crystal  space group  observed  theory  ΔEf [eV per atom]
SrRb2P2O7  C2/c, No. 15  -  DFT (r2SCAN)  -2.72
LaScS3  Pnma  -  DFT (r2SCAN)  -2.39
CsVP2S7  C2  -  DFT (r2SCAN)  -0.79
Al2CaSiO6  Cc, No. 9  Al2CaSiO6 (Ca-Al pyroxene, C2/c): formation enthalpy -3279 kJ/mol (298 K)  DFT (r2SCAN)  -3.25
In2F3  C2/m, No. 12  -  DFT (r2SCAN)  -2.25
Al3BC3  P63cm, No. 185  -  DFT (r2SCAN)  -0.22
BaFeSi4O10  P21212  -  r2SCAN+U  -3.00
Ba2LuFeO6  Fm-3m  -  r2SCAN+U  -2.72